1. one W atom adsorbed on 6% biaxially tensile-strained free-standing pristine monolayer 1H-WSe₂: HSE06+rVV10 on r2SCAN+rVV10 geometries (remark: not checked against measurements) barrier to cross the sheet from its most stable binding site 3.76 eV